Computed values

Compound; Symmetry; Case; Functional; Remark; Result
S substituting for Ni at the NiAl(110)/Si-terminated 3C-SiC(111) coincidence interface; -; most energetically favourable site, 1 impurity atom per 1.16 nm², cell matching 10:14, misorientation 10.9°, strain on SiC 1.4%/-0.6%; r2SCAN meta-GGA; an idealized interface, with no sites tried inside the SiC; "nearest Si neighbour distance from the S solute 2.15 Å; nearest Al neighbour distance from the S solute 2.24 Å; nearest Ni neighbour distance from the S solute 2.26 Å; nearest C neighbour distance from the S solute 2.95 Å; net Bader charge of the S solute -1.65 e; Hirshfeld magnetic moment of the sulfur solute 0.00 μB"
gas-phase electron-impact dissociative ionization AlHF + e⁻ → H⁺ + AlF + 2e⁻; -; -; PBE0-D3(BJ)//ωB97X-D3(BJ); not checked against measurements; 0 K thermochemical threshold energy 15.08 eV
bare wurtzite ZnO(10-10); -; "surface Zn atom (bonded to 2 O, and to N of the adsorbate; 0.2 Å above the adsorbate-free surface's top heavy atom) beside the adsorbed product of the step Hf(NMe2)4 → Hf(NMe2)3* + NMe2*, coverage 0.75 per nm²"; r2SCAN ΔSCF on r2SCAN+rVV10 geometries; "its lab check passed, but had no case like this; its calibration, in a metal, may not carry over; the product may have lower forms"; E_B(Zn 2p3/2) (adsorbate-free surface E_vac = 0, calibrated to one experimental line) 1026.45 eV
bare (110) face of tungsten; -; "reaction HfCp2Me2 → Hf(C5H5)2Me* + Me* (HfCp2Me2 = bis(cyclopentadienyl)dimethylhafnium) at a full inhibitor layer of ethanol (bound by EtOH → C2H5O* + ½ H2; 6.7 per nm²), 1.48 nm² surface unit cell, gas-phase pressure of 10 Pa"; transition-state theory on optB88-vdW//r2SCAN+rVV10; "not checked against measurements; a product has no bond to the surface, and might desorb; its electronic state is in doubt; the inhibitors move aside, over an unknown barrier; with estimated vibrations"; "log10 of the net rate per site in s⁻¹ at 150 °C, ignoring competing reactions -37.3; log10 of the net rate per site in s⁻¹ at 250 °C, ignoring competing reactions -30.9; log10 of the net rate per site in s⁻¹ at 350 °C, ignoring competing reactions -26.6"
amorphous In-Ga oxide (In:Ga = 1:5); -; "O atom (bonded to 1 In and 2 Ga; 3.04 Å from the defect) at interstitial H (charge -1; as a hydroxyl; nearest metals Ga at 2.4 Å, Ga at 2.4 Å, In at 2.5 Å, In at 2.6 Å and Ga at 3.0 Å)"; r2SCAN meta-GGA; "such values missed their lab check; a learned potential made the glass; metals trap two of the electrons, and in HSE06 such forms are almost never as stable as charge +1"; "NQCC C_Q for ¹⁷O 6.09 MHz; asymmetry parameter η of the electric field gradient tensor 0.34"
bare Ru(0001); -; "MoO2Cl2 adsorbed on a full inhibitor layer of bis(dimethylamino)dimethylsilane (bound by SiMe2(NMe2)2 → SiC6H17N2* + ½ H2; 1.9 per nm²), 1.57 nm² cell"; transition-state theory on r2SCAN+rVV10; "not checked against measurements; it binds more strongly between the inhibitors; the adsorbed precursor is ionized, so this holds only at about one per cell; with estimated vibrations"; "activation energy of non-dissociative desorption at 400 °C (Arrhenius) 0.97 eV; log10 A (s⁻¹), molecular desorption, 400 °C 16.4; log10 k_des (k_des in s⁻¹) for desorption of the intact molecule at 250 °C 7.1; log10 k_des (k_des in s⁻¹) for desorption of the intact molecule at 400 °C 9.2; log10 k_des (k_des in s⁻¹) for desorption of the intact molecule at 550 °C 10.5"
anatase TiO2 with 1 Sc for Ti and 1 interstitial H in 16 formula units; -; lowest arrangement found, stress-free, space group Pm, the ideal anatase cell's axes a ≤ b; DFT-LDA; not checked against measurements; "a-axis lattice constant 3.750 Å; b lattice parameter 3.757 Å; c lattice parameter 9.528 Å; V/f.u. 33.56 Å^3; largest absolute difference between a cell angle and 90° 0.2 degrees"
CuBe; Pm-3m; slip along [001] on the (100) plane; RPBE on r2SCAN geometries; not checked against measurements; γ_us (normal relaxation only) 1505 mJ/m²
scandium and tantalum co-doped Hf0.5Zr0.5O2, monoclinic P21/c polymorph, 3.12% and 3.12% of cation sites respectively; -; zero external stress, random alloy modelled by one Hf15Zr15ScTaO64 SQS; r2SCAN+rVV10; -; "average dynamical charge of Sc, Born (transverse) 3.99 e; average dynamical charge of Hf, Born (transverse) 5.19 e; average dynamical charge of Zr, Born (transverse) 5.26 e; average dynamical charge of Ta, Born (transverse) 6.23 e; average dynamical charge of O, Born (transverse) -2.61 e"
SiO* + * → O* + Si* on Al-terminated Al3Ta(110), with * a surface site; -; -; optB88-vdW//rev-vdW-DF2; not checked against measurements; energy of reaction with all species adsorbed separately -0.32 eV
β-Si3N4(0001) surface with OH and NH densities of 6.0 and 6.0 nm⁻², respectively; -; "reaction O-H* + Ru(EtCp)2 → O-Ru(EtCp)* + EtCpH (Ru(EtCp)2 = bis(ethylcyclopentadienyl)ruthenium) at a full inhibitor layer of bis(dimethylamino)dimethylsilane (bound by SiMe2(NMe2)2 + H* → SiC4H12N* + C2H7N; 2.0 per nm²), less one molecule per cell,, 1.50 nm² supercell"; HSE06-D3(BJ)//r2SCAN+rVV10; "not checked against measurements; the slab has a lower form"; "E(adsorbed products) − E(separated reactants) 0.39 eV; energy of the separated products relative to the separated reactants 1.82 eV"
zinc-blende InP; F-43m; O_P, charge state q = 0, spin S = 1/2, defect density 1×10²⁰ cm⁻³; r2SCAN + T-matrix and Boltzmann transport; "this method missed its lab check; leaves out scattering by the defect's spin or reorientation"; "⟨τ_ph-def⁻¹⟩ at 0.5 THz (IFC perturbation only) 0.016 ns⁻¹; ⟨τ_ph-def⁻¹⟩ at 1 THz (IFC perturbation only) 0.45 ns⁻¹; ⟨τ_ph-def⁻¹⟩ at 1.5 THz (IFC perturbation only) 4.3 ns⁻¹; ⟨τ_ph-def⁻¹⟩ at 2 THz (IFC perturbation only) 27 ns⁻¹; ⟨τ_ph-def⁻¹⟩ at 3 THz (IFC perturbation only) 13 ns⁻¹"
gas-phase dissociative ionization e⁻ + Si(NMe2)3(OMe) → Si(NMe2)3⁺ + OCH3 + 2 e⁻; -; -; B2GP-PLYP-D3(BJ)//ωB97X-D3(BJ); not checked against measurements; 0 K thermochemical threshold energy 9.98 eV
bare (110) face of molybdenum; -; "reaction MoOCl4 → MoOCl3* + Cl* at a full inhibitor layer of bis(dimethylamino)dimethylsilane (bound by SiMe2(NMe2)2 → SiC6H17N2* + ½ H2; 2.0 per nm²), 1.54 nm² surface unit cell, gas-phase pressure of 10 Pa"; transition-state theory on r2SCAN+rVV10; "not checked against measurements; an upper limit; the inhibitors move aside, over an unknown barrier; with estimated vibrations"; log10 of the reactive sticking probability at 400 °C 0.0
Cu; Fm-3m; carbon atoms inserted at random interstitial positions, defect-to-lattice-site ratio 2.9:100; r2SCAN on PBEsol geometries; -; "rough proportion of the projected density of states (PDOS) at the Fermi energy due to copper 97 %; rough proportion of the projected density of states (PDOS) at the Fermi energy due to carbon 3 %"
a free-standing (011) film of 8 cation layers cut from polar orthorhombic (Pca21) Hf0.5Zr0.5O2; -; polar axis c, Hf and Zr in alternate planes, with 1 × (O replaced by N on the positive face and O replaced by F on the negative face) per 37 Å² cell; r2SCAN+rVV10; not checked against measurements; "effective co-ordination number of cation layer 7, counting inwards from the face with positive bound polarisation charge 6.8; effective co-ordination number of cation layer 8, counting inwards from the face with positive bound polarisation charge 5.3"